Simulation summary

At the r²SCAN level, the (101) surface plane of tetragonal AuAlS2 (gold aluminum sulfide) in P4_2/m (4.2 Å film) shows an IP of 5.90 eV. According to PET-MAD-S 1.6 (machine-learned potential), the (111) surface plane of cubic Mg6In2N (magnesium indium nitride) in Fm-3m (5.1 Å film) has a specific surface energy of 0.65 J m-2.